Calculated properties

[PBEsol] perovskite BaZrO3 with 1 Sc for Zr and 1 F for O in 8 formula units, lowest arrangement found, stress-free, space group Pm, pseudocubic axes a ≤ b ≤ c (remark: the same calculation in r2SCAN+rVV10 missed its lab check; the cell is polar, so this may be a frozen ferroelectric's response; its symmetry isn't settled): frequency of the soft mode polarized along a = 107 cm^-1, wavenumber of the soft transverse optical phonon polarised along b = 99 cm^-1, soft-mode frequency (E ∥ c) = 117 cm^-1, fractional soft-mode contribution to ε_ion along a = 0.25, soft-mode dielectric strength normalised to the sum over all polar phonons (E ∥ b) = 0.38, Δε_soft/ε_ion along c = 0.34